Computed values

Compound, Case, Method, Remark, Shift of the vacuum level from the unmodified surface (against the potential deep in the slab) [eV]
"Ge(111), with one H on each top Ge atom, after adsorbing 4.8 H per nm²", 1.25 nm² cell, r²SCAN+rVV10, "a rebuilt layer, which a real surface needn't reach; this method missed its lab check on level shifts", 0.04